| Formula | Space group | System | Method | Remark | Result |
|---|---|---|---|---|---|
| added Na atom in a-W50Si20N30 | - | largest interstitial voids as initial sites, relaxed, arithmetic mean over sites | r²SCAN | not checked against measurements; a learned potential made the glass; the glass settled further at some sites | solution energy (against bulk Na) 0.42 eV |
| amorphous In-Ga oxide (In:Ga = 1:5) | - | O atom (neighbours Ga at 1.86 Å (which has 4 O), Ga at 1.92 Å (5 O), In at 2.12 Å (5 O); 3.59 Å from the defect) at an O vacancy (charge 0; the missing O was bonded to 1 In and 2 Ga; nearest metals Ga at 1.5 Å, In at 1.8 Å, Ga at 2.3 Å, Ga at 3.2 Å and Ga at 3.4 Å), 1 eV broadening, energy scale calibrated to ZnO's measured peak | r2SCAN with half a core hole | such values missed their lab check; a learned potential made the glass | onset of the O K-edge absorption (where the cross-section reaches 0.25 Mb) 532.30 eV; centroid of the O K-edge absorption (over 528 to 548 eV) 539.03 eV; peak energy of the O K-edge absorption (1st of 2 peaks) 537.5 eV; peak energy of the O K-edge absorption (2nd of 2 peaks) 539.2 eV |
| the gas-phase oxidative addition MoHCp(CO)2 + N2H4 → MoH(NH2)2Cp(CO)2 | - | - | PBE0-D3(BJ) on a saddle from the learned potential OrbMol-v2 | not checked against measurements; DFT didn't confirm this saddle | transition-state electronic energy relative to the separated reactants (singlet path) 99.9 kJ/mol |
| alpha-Al2O3 | R-3c | F on O's site next to F on O's site, charge -1, spin 1/2, about C1 symmetry, nucleus: Al with 5 O at 1.84 to 2.06 Å, 2.61 Å from the atom with the most spin | r2SCAN on HSE06 geometries | this charge is never the stable one | quadrupole coupling eQVzz/h of ²⁷Al -8.93 MHz; net spin on the atom (in its Voronoi cell) 0.211 electrons |
| (-111)-oriented HfF4 surface | - | reaction Hf(Me2amd)2* + 2 F* → Hf vacancy + HfF2(Me2amd)2(g) (Me2amd = N,N'-dimethylacetamidinate) at a top Hf atom (originally bonded to 6 F), 1.78 nm^2 surface supercell | HSE06-D3(BJ)//r2SCAN+rVV10 | not checked against measurements | desorption energy of the etch product 4.03 eV |
| a-In–Ga–Zn–O with cation ratio In:Ga:Zn = 5:1:6 | - | O atom (bonded to 1 In and 2 Zn; 2.89 Å from the defect) at interstitial H (charge +1; as a hydroxyl; nearest metals In at 2.5 Å, In at 2.6 Å, In at 2.7 Å, Ga at 2.7 Å and Zn at 3.0 Å) | HSE06 on r2SCAN geometries | such values missed their lab check; a learned potential made the glass | quadrupole coupling C_Q of ¹⁷O 4.84 MHz |
| Be-substituted ZnO in the layered hexagonal phase, kept flat, with Be at 25% cation-site occupancy | - | epitaxially strained to the (0001) plane of the wurtzite phase at +2% biaxial strain, single Zn36Be12O48 SQS | r2SCAN+rVV10 | the same calculation in HSE06 missed its lab check | calculated band gap (counting any defect levels) 2.16 eV |
| reaction Ti(CH3)2Cp2(g) + 10 SiH2Cl2(g) → TiSi(s) + CpH(g) + 2 SiHCl3(g) + 7 SiCl2(g) + 7 CH4(g) | - | - | r2SCAN+rVV10//rev-vdW-DF2 | this method missed its lab check, putting depositions too far uphill | electronic reaction energy 4.36 eV; reaction free energy with each gas at 1 bar (200 °C) 0.75 eV; reaction free energy with each gas at 1 bar (300 °C) -0.12 eV; reaction free energy with each gas at 1 bar (400 °C) -0.98 eV |
| ordered AlSb0.75As0.25 | P-43m, No. 215 | Ca_{Al} center, atomically ordered alloy, each species in equilibrium with its pure elemental phase | HSE06 | not checked against measurements | formation energy with Fermi level in mid gap 0.21 eV; most stable charge with Fermi level in mid gap -1 e; formation energy with Fermi level at valence band top (charge -1) 0.92 eV |
| hafnium dioxide (HfO2) | Pca21, No. 29 | Si_{Hf}–O_{i} center, charge -1, spin 1/2, about C1 symmetry, nucleus: Si with 6 O at 1.75 to 2.00 Å, part of the defect, 1.76 Å from the atom with the most spin | HSE06 | this charge is never the stable one; the electron may be partly the host's own | net spin on the atom (in its Voronoi cell) -0.002 electrons; net s spin on the atom (in its PAW sphere) -0.002 electrons; net p spin on the atom (in its PAW sphere) -0.003 electrons; net d spin on the atom (in its PAW sphere) 0.001 electrons |
| a-In–Ga–Zn–O with cation ratio In:Ga:Zn = 2:1:2 | - | Zn atom (with a share of the trapped electrons; neighbours O at 1.95, 2.00 and 2.24 Å; nearest metal In at 2.56 Å; 4.37 Å from the defect) at interstitial H (charge -1; as a hydroxyl; nearest metals Zn at 2.4 Å, Zn at 2.5 Å, In at 2.7 Å, In at 2.9 Å and In at 3.0 Å) | r²SCAN | such values missed their lab check; a learned potential made the glass; it may ionize in a larger cell; metals trap two of the electrons, and in HSE06 such forms are almost never as stable as charge +1; includes a lasting rearrangement of the glass | quadrupole coupling C_Q of ⁶⁷Zn 21.2 MHz; field-gradient asymmetry η 0.09 |
| amorphous Al2O3 between W(110) electrodes with 6.2 more O per nm² | - | O atom (bonded to 3 Al at 1.70 to 1.86 Å; 2.7 Å from the defect's centre; 3.3 Å into the amorphous Al2O3 from the electrode's outer plane) at interstitial O (1.4 Å outside the electrode's outer plane) in a stack | r2SCAN ΔSCF | atoms' shifts narrowly missed their lab check; one small model of the interface; the stack has a lower, rebuilt form; the oxide's binding energies are probably too high | core-level O 1s binding energy (from the Fermi level, calibrated to one measured line) 531.72 eV |
| Al7BN8 | Cm | Au on Al's site, an ordered alloy, on the 4b site with 4 N neighbours at a mean 1.90 Å | r2SCAN with HSE06 band edges | spin-orbit coupling matters here, and is left out; less sure for a partly filled d or f shell; the host's gap may be too narrow | transition level above valence band (+2/+1) 0.54 eV; transition level below conduction band (+2/+1) 4.55 eV; transition level above valence band (+1/0) 1.63 eV; transition level below conduction band (+1/0) 3.45 eV |
| aqueous cleavage of the Ge-O bond of GeH(GeH3)2-OH (a cluster model of germanium) by water | - | in neat water with 3 additional explicit waters, associative route | LC-ωPBE-D3(BJ)/SMD//B3LYP-D4 | this method missed its lab check; the change with temperature is unreliable | log10 of the Eyring rate per bond in s⁻¹ (80 °C, in pure water) -3.4; log10 of the Eyring rate per bond in s⁻¹ (160 °C, in pure water) -1.9 |
| pristine Al(100) | - | recoil ejection of Al from the surface, outward normal kick, Al site with 12 Al-Al bonds to the surface, 2.03 Å down from the uppermost atom, 1.27 nm² surface cell at 0 K | r²SCAN | this method missed its lab check on differences between elements' cohesive energies; not converged with the k-mesh | frozen-atom removal energy (to take neutral Al far away with every atom frozen) 4.86 eV |
| reaction AlCl3* → AlCl2* + Cl* on Al-terminated RuAl(100) precovered with 1.9 dmbd per nm² | - | 1.61 nm² cell, dmbd: 2,3-dimethylbutadiene | harmonic transition-state theory on RPBE//rev-vdW-DF2 | the saddle has no imaginary mode on a rigid slab; the layer rearranges into a higher form than its reference, and a lower one may exist; may be too fast, as any rise to the separated fragments isn't counted | log10 of the forward rate constant in s⁻¹ (200 °C) 0.3; log10 of the forward rate constant in s⁻¹ (300 °C) 2.5; log10 of the forward rate constant in s⁻¹ (400 °C) 4.0; log10 of the reaction probability per collision from the gas (300 °C, if the layer doesn't block it) -5.3 |
| gaseous Rh(iPr-amd)(C2H4)⁺ | - | doublet, cation of: (N,N'-diisopropylacetamidinato)(ethylene)rhodium | ωB97X-D3(BJ) | - | zero-point energy 8.191 eV |
| α-cristobalite SiO2(101) with 4.9 single silanols per nm² | - | band of the Si-O stretch of OH bonded to Si (mixed with the motion of the slab's own bonds; bend of OH bonded to Si; the higher in wavenumber of 2 such; 7 modes per cell) at the reacting site before the step Zr-O-H* + HfCl4 → Zr-O-HfCl3* + HCl (earlier: ZrCl4 binds at O-H and loses Cl as HCl, then H2O replaces the grafted group's Cl with OH, releasing HCl (three times)), 1.6 nm² cell | rev-vdW-DF2 | such values missed their lab check in r2SCAN+rVV10 | harmonic wavenumber (intensity-weighted mean) 928 cm-1 |
| amorphous indium-zinc oxide (1:1 In:Zn) | - | Zn atom (bonded to 4 O at 1.95 to 2.10 Å), pristine structure from quench run 7 | HSE06 on r2SCAN geometries | such values missed their lab check; a learned potential made the glass | quadrupole coupling C_Q of ⁶⁷Zn -18.9 MHz |
| H-covered AlN(0001) | - | reaction H2O(g) + H* → OH* + H2(g) (exchange with a surface group; the molecule's H atom bonds to the surface group's H atom, and the rest of the molecule stays on the surface) at a surface Al atom, H on three top atoms in four, 1.00 nm² cell | r2SCAN+rVV10 | the saddle covers only a later part of the step; the saddle may be that of another motion | Bader charge of the reacting Al atom at the transition state 2.48 e; Bader charge of the reacting O atom at the transition state -1.45 e |
| amorphous gallium-zinc oxide (2:1 Ga:Zn) | - | 13 O atoms (those within 4 Å of the defect) at an O vacancy (charge 0; the missing O was bonded to 2 Ga and 2 Zn; nearest metals Zn at 2.1 Å, Ga at 2.2 Å, Ga at 2.2 Å, Zn at 2.3 Å and Ga at 3.5 Å) | r²SCAN | not checked against measurements; a learned potential made the glass | mean initial-state O 1s binding-energy shift (relative to the same atoms without the defect) 0.00 eV |
| OsAl | Pm-3m, No. 221 | interstitial I (I_{i}) diffusion, I replacing Al at rest, the Al atom kicked out, gas reference I2 at 1 bar, dilute, no compounds formed | PBEsol + harmonic transition-state theory on rescaled r2SCAN geometries and vibrations | not checked against measurements; the lowest interstitial has a host atom off its site, which may take a high barrier to reach; the small cell strains the interstitial, raising its energy; the small cell strains the saddle, raising its energy; one saddle of the network is mostly a move of host atoms, with an assumed prefactor; reaching this path from the most stable site may cost more | log10 of the permeability in atoms/(m s) (100 °C) -130.5; log10 of the permeability in atoms/(m s) (400 °C) -64.8; log10 of the permeability in atoms/(m s) (800 °C) -34.3 |
| hydrogenated amorphous SiC with 42 atomic percent hydrogen (simulated as Si40C44H60) | - | reaction Si-CH3 + CH3OH → Si-OCH3 + CH4 of one molecule with one Si-CH3 bond, at the bond with the lowest TS energy found | rev-vdW-DF2 on r2SCAN+rVV10 geometries | barely checked against measurements; the glass is a bond-switching model; probably about 0.2 eV too low, to judge by coupled cluster on molecules | activation barrier (from the molecule's lowest state beside the bond) 1.39 eV |
| gas-phase reaction Mn(OAc)2 → Mn(OAc) + OAc | - | - | CCSD(T)//PBE0-D3(BJ) | not checked against measurements; the program warned about an electronic state | bond dissociation enthalpy at 298 K 479.8 kJ/mol |
| Ge(110), with one H on each top Ge atom | - | etch step (*Ge)(*GeH)GeF2 + HF(g) + HF(g) → (*Ge)GeF3 + *GeH2 + HF(g) (HF breaking the Ge-Ge chain bond, with a second HF as the proton's relay; once the site has reacted with 1 HF), 1.36 nm² cell | r2SCAN+rVV10 | - | zero-point correction to the activation barrier (from the adsorbed state) -0.18 eV; zero-point correction to the transition-state energy (relative to the separated reactants) -0.02 eV; zero-point correction to the co-adsorption energy of both molecules before reaction 0.16 eV; zero-point correction to the reaction energy (from the separated reactants to the separated products) 0.02 eV |
| one Au adatom at the A step of Mg(0001), the step with a square microfacet | - | - | transition-state theory on PBEsol with r2SCAN+rVV10's prefactor | the same calculation in r2SCAN+rVV10 missed its lab check on barriers; the adatom is metastable, as it's lower once it enters or rearranges the surface | rate per path of hopping along the step's foot (25 °C) 1000 s⁻¹; rate per path of hopping along the step's foot (100 °C) 77000 s⁻¹; rate per path of hopping along the step's foot (250 °C) 1.1e+07 s⁻¹; rate per path of hopping along the step's foot (400 °C) 1.6e+08 s⁻¹ |
| bare W(110) | - | Br atom (bonded to H, and to 2 W of the surface) of intact adsorbed HBr, coverage 0.88 per nm² | RPBE ΔSCF on r2SCAN+rVV10 geometries | not checked against measurements; at best metastable, as a reacted form is lower | core-level Br 3d5/2 binding-energy shift (relative to Br bonded to H in gaseous HBr, after adding the adsorbate-free surface's work function) -1.67 eV |
| Pnma NiSi(010) ∥ TaN(0001) (WC-type, Ta-terminated) coincidence interface with P on an Si site | - | 1 solute per 1.42 nm², 5:19 surface unit cell match, twist angle 7.4°, TaN strain 3.5% and -3% | PBEsol | the same calculation in r2SCAN missed its lab check; an idealized interface, with no sites tried inside the TaN; the conductor would break within itself first | Rice-Wang change in the work of separation per solute atom (negative if embrittling) (solute on the TaN fracture surface) -0.40 eV |
| HfO2 (monoclinic, (001) orientation) on SiO2 (amorphous) | - | Hf atom (bonded to 6 O at 2.04 to 2.17 Å; 2.1 Å from the defect's centre; 1.6 Å into the monoclinic HfO2 from the interface) at an O vacancy (charge +2; 3.4 Å into the monoclinic HfO2 from the interface) in a stack | r2SCAN ΔSCF on HSE06 geometries | atoms' shifts narrowly missed their lab check; one small model of the interface; atoms move off their sites; the defect has rebonded away from its first site; the frozen core made Hf's shifts 21% too large in test molecules | core-level Hf 4f binding-energy shift (relative to the same atom without the defect) 1.12 eV |
| a-In–Ga–Zn–O with cation ratio In:Ga:Zn = 4:1:1 | - | O atom (bonded to 3 In; 3.66 Å from the defect) at an O vacancy (charge +2; the missing O was bonded to 4 In; nearest metals In at 2.0 Å, In at 2.3 Å, In at 2.5 Å, In at 2.6 Å and In at 3.1 Å) | r²SCAN | not checked against measurements; a learned potential made the glass; includes a lasting rearrangement of the glass; without the cell's charged background, about 0.2 eV higher per unit of positive charge; with the core hole its sign may differ | initial-state O 1s binding-energy shift (relative to its element's mean in the defect-free film) 0.04 eV; initial-state O 1s binding-energy shift (relative to the same atom without the defect) -0.19 eV |
| the reaction SiF2I2* → SiF2I* + I* on Co/Si-terminated CoSi2(110) | - | - | optB88-vdW//rev-vdW-DF2 | the same calculation in rev-vdW-DF2 missed its lab check | activation barrier from the adsorbed reactant 0.15 eV; energy of the transition state relative to the gas-phase reactant -0.74 eV |
| lead zirconate titanate 50/50 (Pb2ZrTiO6) | R3m, No. 160 | Ba_{Pb} center, 3a site, CN = 9 (O), d_avg = 2.77 Å | r²SCAN | this charge state isn't settled | distance from the Ba atom to its nearest neighbour, O (charge +1) 2.78 Å; displacement of the Ba atom from the lattice site (charge +1) 0.30 Å |